First-principles data

compound	case	method	remark	r_min(W-W) within the cluster [Å]	shortest adsorbate–O(surface) distance [Å]	Q_Bader of the cluster [e]	net spin magnetization of the cluster by Hirshfeld partitioning [μ_B]	adhesion energy relative to the free cluster frozen in its supported geometry (positive = bound) [eV]
W_4 cluster on the clean IrO2(110) surface	minimum-energy surface-parallel geometry	r²SCAN+rVV10	the thin slab distorts	2.33	1.93	3.76	1.8	17.55